DFT results

Crystal & Space group & Case & expt. & Method & Remark & Average electron effective mass [mₑ] \\
\hline
In$_7$P$_6$Sb & Cm, #8 & - & - & r²SCAN & - & 0.06 \\
Cs$_6$OSe$_2$ & P-3m1, #164 & at 1 GPa & - & GGA-PBEsol & - & 0.32 \\
LaCu$_2$BiO$_2$Te$_2$ & Cm, #8 & - & - & GGA-PBEsol & doubtful: it relaxed to a cell whose proportions differ from the given one's by over 8% & 0.23 \\
CoGa$_2$SSe$_3$ & P1, #1 & - & - & r²SCAN & not the ground state; doubtful & 1.73 \\
C$_{10}$H$_{14}$O$_4$Pt & P-1, #2 & at 2 GPa & - & HSE06+D3 & - & 2.28 \\
GeSi$_5$ & C222, #21 & +1.5% biaxial strain in the (001) plane & - & GGA-PBEsol & doubtful: the gap is so narrow that the bands may be inverted & 0.26 \\
α-CF4 & C2/c & - & - & r2SCAN+D4 & - & 0.67 \\
CdS & R3m & at 3 GPa & CdS (wurtzite, zincblende) at ambient pressure: electron mass = 0.21 m_e (300 K) & GGA-PBEsol & - & 0.12 \\
S & C2221 & - & - & HSE06+D3(BJ) & - & 0.74 \\
CaPbZn2O2S2 & P3m1 & - & - & rev-vdW-DF2 & - & 0.28 \\
SnCl$_2$F & I4/mmm, #139 & at 6 GPa & - & r²SCAN & - & 0.24 \\
MgZn4O5 & Immm & - & - & GGA-PBEsol & - & 0.21 \\
PbZn$_2$O$_3$ & Immm, #71 & - & - & optB88-vdW & - & 1.00 \\
C$_9$H$_5$N & P-1, #2 & at 1 GPa & - & r2SCAN+rVV10 & doubtful & 2.36 \\
C12H12Cl4N2Pt & P-1 & - & - & rev-vdW-DF2 & - & 0.92 \\
NaAlSe$_2$ & I-42d, #122 & -1.6% uniaxial strain along [110] & - & SCAN+rVV10 & - & 0.24 \\
face-centered cubic Rn & - & - & - & GGA-PBEsol & - & 0.37 \\
K$_4$Pt$_2$Te$_3$Se & Cm, #8 & +1.6% biaxial strain in the (100) plane, other dimensions held & - & AM05 & doubtful & 0.41 \\
ordered Mg$_{0.5}$Cd$_{0.5}$Se & P-4m2, #115 & - & - & GLLB-SC & - & 0.18 \\
GeH$_3$F$_2$NOS & P-1, #2 & at 0.5 GPa & - & rVV10 & doubtful & 1.03 \\
CsKInBi & R3m, #160 & at 2 GPa & - & BLYP & - & 0.49 \\
Ga$_2$Se$_2$Te & I4$_1$md, #109 & +1.5% biaxial strain in the (001) plane, other dimensions held & - & HSE & - & 0.19 \\
C$_4$HN$_5$ & P2$_1$/c, #14 & +2.4% biaxial strain in the (010) plane & - & rVV10 & - & 2.81 \\
CH7F5N6O2S & P-1 & at 3 GPa & - & r2SCAN+D3(BJ) & doubtful & 6.50 \\